Calculated properties

formula & system & functional & remark & decadic logarithm of the uptake rate ratio r(Mo(110))/r(AlN) at 250 °C & decadic logarithm of the uptake rate ratio r(Mo(110))/r(AlN) at 400 °C & decadic logarithm of the uptake rate ratio r(Mo(110))/r(AlN) at 550 °C \\
\hline
bare Mo(110) versus AlN(0001), with NH2 on three in four of the top Al atoms and NH3 on the rest & initial uptake of MoF6 with no inhibitor, precursor at 10 Pa & transition-state theory on rev-vdW-DF2//r2SCAN+rVV10 (no better than guessing on published processes) & this method missed its lab check on sticking probabilities; first steps on ideal surfaces, not a film's selectivity; this approach missed its lab check on selectivity; uptake on AlN may be too low; uptake on Mo(110) may be too high & 7.5 & 6.9 & 6.4 \\